When a Zn atom (bonded to 4 O; 3.78 Å from the defect) at interstitial H (charge -1; as H on metal; nearest metals Zn at 1.7 Å, Zn at 1.7 Å, In at 2.6 Å, Ga at 3.3 Å and Zn at 3.3 Å) in amorphous InGaZnO4 is calculated with DFT (r2SCAN) (remark: not checked against measurements; a learned potential made the glass; usually not the lowest form at this charge; without the cell's charged background, about 0.2 eV higher per unit of positive charge; with the core hole its sign may differ), the initial-state Zn 1s binding energy relative to the average for zinc in the defect-free film is 0.16 eV and the ΔEB(Zn 1s, initial state) with respect to the same site in the defect-free cell is 0.05 eV.